Simulation summary

When ordered CaHf0.25Zr0.75S3 (Pm, monoclinic) is calculated with MACE-MPA-0 (machine-learned potential), the shear modulus (Hill average) is 25.05 GPa, the Young's modulus (Hill average) is 64.71 GPa, the Poisson's ratio (Hill average) is 0.291, the longitudinal speed of sound in a polycrystal is 4.760 km/s, the transverse speed of sound in a polycrystal is 2.583 km/s and the elastic Debye temperature is 306.0 K.
When ordered Zn0.5Hg0.5Se (P-4m2, tetragonal) is calculated with Stillinger-Weber (force field), the shear modulus (Hill average) is 22.55 GPa, the Young's modulus (Hill average) is 59.94 GPa, the elastic constant C11 is 97.72 GPa, the elastic constant C12 is 36.10 GPa, the elastic constant C13 is 44.57 GPa and the elastic constant C33 is 80.06 GPa.
We ran EAM (force field) on CuNiPt2 (P-1) and found that its shear modulus (Hill average) is 51.24 GPa, its Young's modulus (Hill average) is 141.7 GPa, its Poisson's ratio (Hill average) is 0.383, its longitudinal speed of sound in a polycrystal is 4.009 km/s, its transverse speed of sound in a polycrystal is 1.748 km/s and its elastic Debye temperature is 252.0 K.
We ran PET-OMAD-S (machine-learned potential) on NaAlGeSe4 (I-4) (on the lattice of AgAlGeSe4) and found that its shear modulus (Hill average) is 7.74 GPa, its Young's modulus (Hill average) is 21.70 GPa, its elastic constant C11 is 43.96 GPa, its elastic constant C12 is 27.65 GPa, its elastic constant C13 is 36.36 GPa and its elastic constant C33 is 51.47 GPa.
When Ag3In2 (P-3m1) is calculated with PET-OMat-S (machine-learned potential), the shear modulus (Hill average) is 14.66 GPa, the Young's modulus (Hill average) is 40.93 GPa, the elastic constant C11 is 83.48 GPa, the elastic constant C12 is 62.14 GPa, the elastic constant C13 is 42.29 GPa and the elastic constant C33 is 135.8 GPa.
When CdPbP2 (P-4m2, tetragonal) is calculated with SevenNet-l3i5 (machine-learned potential), the shear modulus (Hill average) is 20.45 GPa, the Young's modulus (Hill average) is 53.91 GPa, the elastic constant C11 is 84.00 GPa, the elastic constant C12 is 25.71 GPa, the elastic constant C13 is 39.37 GPa and the elastic constant C33 is 67.11 GPa.
When ScHfRuIn (P4mm, tetragonal) is calculated with PET-MAD-S 1.6 (machine-learned potential) (remark: doubtful: it relaxed to a cell whose proportions differ from the given one's by over 8%), the shear modulus (Hill average) is 52.74 GPa, the Young's modulus (Hill average) is 132.8 GPa, the elastic constant C11 is 235.0 GPa, the elastic constant C12 is 25.28 GPa, the elastic constant C13 is 59.24 GPa and the elastic constant C33 is 106.3 GPa.
We ran PET-OMAD-S (machine-learned potential) on ordered Cd0.8Zn0.2S0.2Te0.8 (Cm, monoclinic) and found that its shear modulus (Hill average) is 15.92 GPa, its Young's modulus (Hill average) is 42.64 GPa, its Poisson's ratio (Hill average) is 0.339, its longitudinal speed of sound in a polycrystal is 3.384 km/s, its transverse speed of sound in a polycrystal is 1.669 km/s and its elastic Debye temperature is 178.1 K.
When KAgO2 (C2/m, monoclinic) is calculated with SevenNet-l3i5 (machine-learned potential), the shear modulus (Hill average) is 16.11 GPa, the Young's modulus (Hill average) is 42.41 GPa, the energy relative to the Pmmm structure is -2.49 meV/atom, the Poisson's ratio (Hill average) is 0.317, the longitudinal speed of sound in a polycrystal is 3.755 km/s and the transverse speed of sound in a polycrystal is 1.946 km/s.
We ran SevenNet-l3i5 (machine-learned potential) on Ta5VCoSb (Pmm2, orthorhombic) and found that its shear modulus (Hill average) is 62.92 GPa, its Young's modulus (Hill average) is 170.2 GPa, its Poisson's ratio (Hill average) is 0.352, its longitudinal speed of sound in a polycrystal is 4.476 km/s, its transverse speed of sound in a polycrystal is 2.137 km/s and its elastic Debye temperature is 277.6 K.
We ran PBEsol on TiSnSe (P4/nmm, tetragonal) and found that its shear modulus (Hill average) is 45.75 GPa, its Young's modulus (Hill average) is 118.9 GPa, its elastic constant C11 is 166.1 GPa, its elastic constant C12 is 81.22 GPa, its elastic constant C13 is 45.69 GPa and its elastic constant C33 is 214.7 GPa.
We ran PET-OMat-S (machine-learned potential) on Cu3AsS4 (Pc, monoclinic) and found that its shear modulus (Hill average) is 18.80 GPa, its Young's modulus (Hill average) is 50.77 GPa, its highest zone-centre vibration of the computed cell is 323.8 cm⁻¹, its energy relative to the I-42m order is 49.02 meV/atom, its Poisson's ratio (Hill average) is 0.350 and its longitudinal speed of sound in a polycrystal is 4.306 km/s. Experiment gives Cu3AsS4 (phase not stated) a shear modulus of 47.5 GPa (298 K, ultrasound), a Young's modulus of 132 GPa (298 K) and a longitudinal speed of sound of 5.5 km/s (298 K, ultrasound).
When MgHgCdSe3 (P3m1, trigonal) is calculated with PET-OMAD-S (machine-learned potential), the shear modulus (Hill average) is 13.26 GPa, the Young's modulus (Hill average) is 36.45 GPa, the elastic constant C11 is 68.32 GPa, the elastic constant C12 is 43.63 GPa, the elastic constant C13 is 34.84 GPa and the elastic constant C33 is 73.79 GPa.
We ran PET-OMat-S (machine-learned potential) on Nb6Pt7 (R-3m, rhombohedral) and found that its shear modulus (Hill average) is 77.95 GPa, its Young's modulus (Hill average) is 208.8 GPa, its elastic constant C11 is 382.8 GPa, its elastic constant C12 is 158.9 GPa, its elastic constant C13 is 119.0 GPa and its elastic constant C33 is 393.7 GPa.
We ran PET-OMAD-S (machine-learned potential) on Cu3PSSe3 (Cm, monoclinic) and found that its shear modulus (Hill average) is 29.14 GPa, its Young's modulus (Hill average) is 77.75 GPa, its Poisson's ratio (Hill average) is 0.334, its longitudinal speed of sound in a polycrystal is 4.684 km/s, its transverse speed of sound in a polycrystal is 2.337 km/s and its elastic Debye temperature is 292.1 K.
When Sr4BaO5 (I4/m) is calculated with rigid-ion Morse (force field), the shear modulus (Hill average) is 38.18 GPa, the Young's modulus (Hill average) is 97.11 GPa, the elastic constant C11 is 146.6 GPa, the elastic constant C12 is 41.74 GPa, the elastic constant C13 is 25.47 GPa and the elastic constant C33 is 159.5 GPa.
When Hg3MgTe4 (R3m) is calculated with r2SCAN, the shear modulus (Hill average) is 13.58 GPa, the Young's modulus (Hill average) is 36.54 GPa, the elastic constant C11 is 62.35 GPa, the elastic constant C12 is 30.97 GPa, the elastic constant C13 is 25.75 GPa and the elastic constant C33 is 64.04 GPa.
When Pt5ZnSi (P4/mmm, tetragonal) is calculated with SG4, the shear modulus (Hill average) is 86.05 GPa, the Young's modulus (Hill average) is 230.6 GPa, the elastic constant C11 is 328.1 GPa, the elastic constant C12 is 213.6 GPa, the elastic constant C13 is 189.7 GPa and the elastic constant C33 is 321.2 GPa.
When FeCoF6 (R-3, rhombohedral) is calculated with CHGNet 0.3.0 (machine-learned potential), the shear modulus (Hill average) is 21.66 GPa, the Young's modulus (Hill average) is 52.39 GPa, the elastic constant C11 is 53.55 GPa, the elastic constant C12 is 3.47 GPa, the elastic constant C13 is 25.56 GPa and the elastic constant C33 is 69.52 GPa.
We ran SevenNet-0 (machine-learned potential) on TaMoRuCo5 (Pmm2, orthorhombic) and found that its shear modulus (Hill average) is 57.74 GPa, its Young's modulus (Hill average) is 160.7 GPa, its Poisson's ratio (Hill average) is 0.392, its longitudinal speed of sound in a polycrystal is 5.383 km/s, its transverse speed of sound in a polycrystal is 2.269 km/s and its elastic Debye temperature is 329.6 K.
We ran PET-OMAD-S (machine-learned potential) on Nb2Rh2AlSb (I-42d, tetragonal) (lattice parameters set to Nb2Rh2InSb values) and found that its shear modulus (Hill average) is 71.61 GPa, its Young's modulus (Hill average) is 180.7 GPa, its elastic constant C11 is 219.8 GPa, its elastic constant C12 is 82.85 GPa, its elastic constant C13 is 79.47 GPa and its elastic constant C33 is 214.9 GPa.
When CrGeAl2 (I4/mmm, tetragonal) is calculated with PET-OMat-S (machine-learned potential), the shear modulus (Hill average) is 48.18 GPa, the Young's modulus (Hill average) is 125.3 GPa, the highest zone-centre vibration of the computed cell is 368.6 cm⁻¹, the Poisson's ratio (Hill average) is 0.301, the longitudinal speed of sound in a polycrystal is 5.788 km/s and the transverse speed of sound in a polycrystal is 3.088 km/s.
We ran PET-OMAD-S+D3(BJ) (machine-learned potential) on ordered HfSnS3.5Se0.5 (P3m1, trigonal) and found that its shear modulus (Hill average) is 29.76 GPa, its Young's modulus (Hill average) is 73.65 GPa, its elastic constant C11 is 136.9 GPa, its elastic constant C12 is 32.75 GPa, its elastic constant C13 is 18.29 GPa and its elastic constant C33 is 54.31 GPa.
When Cd2Be5S7 (R3m, rhombohedral) is calculated with PET-OMat-S (machine-learned potential), the shear modulus (Hill average) is 40.04 GPa, the Young's modulus (Hill average) is 101.8 GPa, the elastic constant C11 is 120.1 GPa, the elastic constant C12 is 43.26 GPa, the elastic constant C13 is 41.64 GPa and the elastic constant C33 is 184.9 GPa.
We ran MACE-MPA-0 (machine-learned potential) on DyLuNi2Ga4 (Amm2, orthorhombic) (remark: not the ground state) and found that its shear modulus (Hill average) is 47.29 GPa, its Young's modulus (Hill average) is 121.2 GPa, its Poisson's ratio (Hill average) is 0.281, its longitudinal speed of sound in a polycrystal is 4.150 km/s, its transverse speed of sound in a polycrystal is 2.288 km/s and its elastic Debye temperature is 296.1 K.
We ran PET-OMat-S (machine-learned potential) on VMo5 (Cmmm, orthorhombic) and found that its shear modulus (Hill average) is 102.8 GPa, its Young's modulus (Hill average) is 270.0 GPa, its Poisson's ratio (Hill average) is 0.313, its longitudinal speed of sound in a polycrystal is 6.287 km/s, its transverse speed of sound in a polycrystal is 3.280 km/s and its elastic Debye temperature is 439.5 K.
We ran MACE-MPA-0 (machine-learned potential) on Ag4Cu5 (I4/mmm, tetragonal) and found that its shear modulus (Hill average) is 26.58 GPa, its Young's modulus (Hill average) is 73.17 GPa, its elastic constant C11 is 120.5 GPa, its elastic constant C12 is 77.22 GPa, its elastic constant C13 is 96.21 GPa and its elastic constant C33 is 108.2 GPa.
We ran SevenNet-0 (machine-learned potential) on Li2YbYF8 (I-4) and found that its shear modulus (Hill average) is 24.95 GPa, its Young's modulus (Hill average) is 67.62 GPa, its elastic constant C11 is 111.0 GPa, its elastic constant C12 is 59.93 GPa, its elastic constant C13 is 61.53 GPa and its elastic constant C33 is 111.3 GPa.
We ran PET-MAD-S 1.6 (machine-learned potential) on Ag3ScGa2Se6 (I-4, tetragonal) and found that its shear modulus (Hill average) is 12.65 GPa, its Young's modulus (Hill average) is 35.11 GPa, its elastic constant C11 is 64.31 GPa, its elastic constant C12 is 47.51 GPa, its elastic constant C13 is 46.23 GPa and its elastic constant C33 is 61.15 GPa.
When Hf2Zr2NbN5 (R-3m, rhombohedral) is calculated with PET-OMat-S (machine-learned potential), the shear modulus (Hill average) is 131.2 GPa, the Young's modulus (Hill average) is 334.7 GPa, the elastic constant C11 is 410.6 GPa, the elastic constant C12 is 152.8 GPa, the elastic constant C13 is 183.6 GPa and the elastic constant C33 is 374.4 GPa.
We ran PET-OMat-S+D3(BJ) (machine-learned potential) on Zr2SnSe6 (P-31m, trigonal) and found that its shear modulus (Hill average) is 21.26 GPa, its Young's modulus (Hill average) is 53.59 GPa, its elastic constant C11 is 93.01 GPa, its elastic constant C12 is 33.70 GPa, its elastic constant C13 is 15.16 GPa and its elastic constant C33 is 47.35 GPa.
We ran MEAM (force field) on Co4Mn3Fe (Im-3m, cubic) and found that its shear modulus (Hill average) is 46.73 GPa, its Young's modulus (Hill average) is 129.5 GPa, its Poisson's ratio (Hill average) is 0.385, its longitudinal speed of sound in a polycrystal is 5.498 km/s, its transverse speed of sound in a polycrystal is 2.377 km/s and its elastic Debye temperature is 354.7 K.